{"formula": "amorphous SiO2 film surface with an areal OH density of 4.1/nm²", "case": "reaction O-H* + RuO4 → O-RuO3(OH)* at a full inhibitor layer of 1,2,4-triazole (bound by triazole + OH* → C2H2N3* + H2O; 3.4 per nm²), less one molecule per cell,, 1.45 nm² cell, gas at 10 Pa", "xc": "transition-state theory on optB88-vdW//r²SCAN+rVV10", "remark": "not checked against measurements; one patch of a glass that a learned potential made; the product can fall back, so it assumes a further step that takes 1 s; the slab has a lower form; with estimated vibrations", "log10 of the net rate per site in s⁻¹ at 150 °C, for this reaction in the absence of competing ones": -20.7, "log10 of the net rate per site in s⁻¹ at 250 °C, for this reaction in the absence of competing ones": -19.1, "log10 of the net rate per site in s⁻¹ at 350 °C, for this reaction in the absence of competing ones": -17.9}
{"formula": "amorphous Al2O3 with 7.2 OH per nm²", "case": "reaction Mo(C6H6)2 → Mo(C6H6)* + C6H6 at a full inhibitor layer of aniline (bound by aniline + OH* → C6H6N* + H2O; 4.5 per nm²), less one molecule per cell,, 1.11 nm² cell, gas at 10 Pa", "xc": "transition-state theory on optB88-vdW//r²SCAN+rVV10", "remark": "not checked against measurements; a structure isn't fully relaxed; from a constrained structure, not a true saddle; one patch of a glass that a learned potential made; the constraint may raise the top; the slab has a lower form; with estimated vibrations", "log10 of the net rate per site in s⁻¹ at 150 °C, for this reaction in the absence of competing ones": -49.0, "log10 of the net rate per site in s⁻¹ at 250 °C, for this reaction in the absence of competing ones": -39.5, "log10 of the net rate per site in s⁻¹ at 350 °C, for this reaction in the absence of competing ones": -33.0}
{"formula": "amorphous Si3N4 with 4.3 NH2 and 4.3 NH per nm², carrying the product of N-H* + Mo(NtBu)2(NMe2)2 → N-Mo(NtBu)2(NMe2)* + HNMe2", "case": "reaction Mo(NtBu)2(NMe2)* + H2 → MoH(NtBu)(NHtBu)(NMe2)*, 2.33 nm² cell, gas at 10 Pa", "xc": "transition-state theory on r²SCAN+rVV10", "remark": "not checked against measurements; its edge-sharing tetrahedra may be unusually reactive; one patch of a glass that a learned potential made; the product can fall back, so it assumes a further step that takes 1 s; the slab has a lower form; with estimated vibrations", "log10 of the net rate per site in s⁻¹ at 150 °C, for this reaction in the absence of competing ones": -14.9, "log10 of the net rate per site in s⁻¹ at 250 °C, for this reaction in the absence of competing ones": -14.3, "log10 of the net rate per site in s⁻¹ at 350 °C, for this reaction in the absence of competing ones": -13.9, "log10 of the net rate per site in s⁻¹ at 450 °C, for this reaction in the absence of competing ones": -13.6}
{"formula": "clean (0001) facet of Ru", "case": "reaction Ru(EtCp)2 → C14H17Ru* + H* (by C-H scission; Ru(EtCp)2 = bis(ethylcyclopentadienyl)ruthenium) at a full inhibitor layer of 1,3-dimethylimidazol-2-ylidene (bound by IMe → C5H7N2* + ½ H2; 3.8 per nm²), 1.57 nm² cell, gas at 10 Pa", "xc": "transition-state theory on optB88-vdW//r²SCAN+rVV10", "remark": "not checked against measurements; a higher saddle may lie on the way; assumes that the H is carried off; with estimated vibrations", "log10 of the net rate per site in s⁻¹ at 150 °C, for this reaction in the absence of competing ones": -26.1, "log10 of the net rate per site in s⁻¹ at 250 °C, for this reaction in the absence of competing ones": -21.4, "log10 of the net rate per site in s⁻¹ at 350 °C, for this reaction in the absence of competing ones": -18.2}
{"formula": "bare W(110)", "case": "reaction [C2H3O2]* + HfCp(NMe2)3 → NMe2* + [C2H3O2]Hf(C5H5)(NMe2)2* (HfCp(NMe2)3 = (cyclopentadienyl)tris(dimethylamido)hafnium) at a full inhibitor layer of acetic acid (bound by AcOH → C2H3O2* + ½ H2; 7.4 per nm²), less one molecule per cell,, 1.48 nm² cell, gas at 10 Pa", "xc": "transition-state theory on r²SCAN+rVV10", "remark": "not checked against measurements; from a constrained structure, not a true saddle; the final products' energy is unknown; with estimated vibrations", "log10 of the net rate per site in s⁻¹ at 150 °C, for this reaction in the absence of competing ones": -75.6, "log10 of the net rate per site in s⁻¹ at 250 °C, for this reaction in the absence of competing ones": -62.6, "log10 of the net rate per site in s⁻¹ at 350 °C, for this reaction in the absence of competing ones": -53.6}
{"formula": "amorphous HfO2 film surface with an areal OH density of 6.7/nm²", "case": "reaction [C4H9S]* + Hf(OtBu)4 → OtBu* + [C4H9S]Hf(OtBu)3 (Hf(OtBu)4 = tetrakis(tert-butoxo)hafnium) at a full inhibitor layer of butanethiol (bound by BuSH + OH* → C4H9S* + H2O; 3.3 per nm²), 1.19 nm² cell, gas at 10 Pa", "xc": "transition-state theory on optB88-vdW//r²SCAN+rVV10", "remark": "not checked against measurements; crowded by its periodic images; from a constrained structure, not a true saddle; one patch of a glass that a learned potential made; the separated products may be too high; with estimated vibrations", "log10 of the net rate per site in s⁻¹ at 150 °C, for this reaction in the absence of competing ones": -14.1, "log10 of the net rate per site in s⁻¹ at 250 °C, for this reaction in the absence of competing ones": -12.5, "log10 of the net rate per site in s⁻¹ at 350 °C, for this reaction in the absence of competing ones": -11.7}
{"formula": "clean (110) facet of Mo", "case": "reaction Mo(CO)6 → Mo(CO)5* + CO* at a full inhibitor layer of methanesulfonic acid (bound by MeSO3H → CH3SO3* + ½ H2; 5.9 per nm²), less one molecule per cell,, 1.54 nm² cell, gas at 10 Pa", "xc": "transition-state theory on r²SCAN+rVV10", "remark": "not checked against measurements; a by-product's leaving isn't counted; an unconfirmed saddle; the product can fall back, so it assumes a further step that takes 1 s; the reference layer relaxed to a lower form; with estimated vibrations", "log10 of the net rate per site in s⁻¹ at 150 °C, for this reaction in the absence of competing ones": -16.8, "log10 of the net rate per site in s⁻¹ at 250 °C, for this reaction in the absence of competing ones": -16.5, "log10 of the net rate per site in s⁻¹ at 350 °C, for this reaction in the absence of competing ones": -16.3}
{"formula": "clean (111) facet of Cu", "case": "reaction EtOH → OEt* + H* (by O-H scission; EtOH = ethanol), 0.88 nm² cell, gas at 10 Pa", "xc": "transition-state theory on optB88-vdW//r²SCAN+rVV10", "remark": "r2SCAN+rVV10 missed its lab check on sticking probabilities; assumes that the H is carried off", "log10 of the net rate per site in s⁻¹ at 150 °C, for this reaction in the absence of competing ones": -5.6, "log10 of the net rate per site in s⁻¹ at 250 °C, for this reaction in the absence of competing ones": -4.3, "log10 of the net rate per site in s⁻¹ at 350 °C, for this reaction in the absence of competing ones": -3.4, "log10 of the net rate per site in s⁻¹ at 450 °C, for this reaction in the absence of competing ones": -2.7}